Task: estimate the DFT (r2SCAN) result for the (110) surface of rhodium silicide (P2$_1$3) (B20 structure, 16.6 Å slab, relaxed in the 1×1 cell, cut between atomic planes 0.44 Å apart, with Si outermost on both sides, for the Rh atom 1.23 Å below the outermost atom).
Answer: out-of-plane displacement Δz from the bulk site (positive outward) -0.10 angstrom, lateral atomic relaxation from the bulk-truncated position 0.14 angstrom, q$_{Bader}$ -0.80 e and nearest Rh–Si separation 2.369 angstrom

Task: estimate the DFT (PBEsol) result for the step along [1-210] (that of faces tilted towards (10-10)) on the (10-11) surface of Co (P63/mmc) (unreconstructed, terrace ending in a close pair of planes, one layer high, from the vicinal (20-21) surface with terraces 8.0 Å wide, lowest-energy edge termination in PBEsol, whose least coordinated atom is Co with 8 neighbours, for the Co atom with 10 neighbours within 2.92 Å).
Answer: atomic shift from the bulk-truncated position perpendicular to the vicinal plane (positive toward the vacuum) 0.04 angstrom, mean bond-length relaxation (d − d$_{bulk}$)/d$_{bulk}$ -0.1 %, centre of the occupied d band (ε$_d$ − E$_F$) -2.10 eV and atomic moment μ$_{at}$ 1.66 μB